GaN (P63mc) with Zr on 6.25% of the Ga sites (2.7×10²¹ cm⁻³) (periodic array of neutral dopants, at the undoped r2SCAN lattice, no spin-orbit coupling) was studied in LAK on r²SCAN geometries (remark: not checked against measurements; dopant states pin the Fermi level, so the carrier count is an estimate), where its centroid of the lowest minority-spin Zr d-derived conduction-band level above the VBM equals 4.66 eV, its lowest minority-spin conduction-band Zr d level, bottom relative to E_VBM equals 4.53 eV, its upper band edge of the lowest minority-channel Zr d state in the conduction band relative to the VBM equals 4.73 eV, its electron filling of the lowest spin-minority Zr d-derived level in the conduction band equals 0.0 % and its PDOS weight on Zr of the lowest minority-spin Zr-d conduction-band level equals 67 %.